DFT results

[harmonic transition-state theory on optB88-vdW//rev-vdW-DF2] dissociation of adsorbed SiH4 into adsorbed SiH3 and H on I-precovered Mo(110) (6.2 I atoms per nm²), surface cell area 1.12 nm² (remark: the same calculation in rev-vdW-DF2 missed its lab check on clean surfaces' barriers; an adsorbed state may be short-lived; the saddle is mainly another motion than the bond's breaking): common logarithm of the rate constant of the back reaction in s⁻¹ per site, at 300 °C and unit coverages = 2.9